Computed values

B3LYP gives tetragonal Al<sub>4</sub>SnSiSe<sub>2</sub> (I-4) (remark: doubtful: it includes the strain energy of another functional's geometry) an energy of mixing from Al2SiSe and Al2SnSe in the I-42d structure of 12.84 meV/atom.